Calculated properties

Formula  Case  Theory  Remark  Result
loss of one H atom from adsorbed CoH(PF3)4 to the Al/Co-terminated CoAl(110) surface, leaving Co(PF3)4* and H*  -  r2SCAN+rVV10//rev-vdW-DF2  this method puts whole depositions too far uphill; the slab's lower magnetic state isn't used  ΔEr (each adsorbed species calculated separately) -2.24 eV
scission of surface-bound SiH3SiH2 into surface-bound SiH3 and SiH2 on Ni(111)  -  optB88-vdW//rev-vdW-DF2  not checked against measurements  ΔEr (each adsorbed species calculated separately) -1.13 eV
CH2CHCH2* ⟶ CH2CHCH* + H* at the Si-terminated (011) facet of RhSi (MnP structure type, lattice constants b < a < c)  -  rev-vdW-DF2  not checked against measurements  ΔEr (each adsorbed species calculated separately) 0.12 eV
the reaction CH3NH2* → CH2NH2* + H* on Si-terminated Mo3Si(110)  -  RPBE//rev-vdW-DF2  not checked against measurements  ΔEr (each adsorbed species calculated separately) 0.58 eV
clean TiSi2(001) with the C54 structure  reaction MoF6 → MoF5* + F* (with further changes of bonds), 1.57 nm² cell  RPBE//r2SCAN+rVV10  not checked against measurements; other bonds change too; the slab has a lower form  reaction energy from the separated reactants to the adsorbed products -3.77 eV
the reaction AlH3F* → AlH2F* + H* on Al-terminated γ-TiAl(110)  -  RPBE//rev-vdW-DF2  this method puts whole depositions too far uphill; a bond is so stretched that an adsorbate may be little more than its pieces  ΔEr (each adsorbed species calculated separately) -0.17 eV
cyclo[CH2CH2CH2CH2CH2CH2CHCH]_ads → cyclo[CH2CH2CH2CHCH2CH2CHCH]_ads + H_ads at the ruthenium (0001) surface  -  optB88-vdW//rev-vdW-DF2  not checked against measurements  ΔEr (each adsorbed species calculated separately) 0.12 eV
the reaction AlClI* → AlI* + Cl* on Al-terminated Al3Ta(110)  -  rev-vdW-DF2  this method puts whole depositions too far uphill; the surface itself rearranges  ΔEr (each adsorbed species calculated separately) 0.46 eV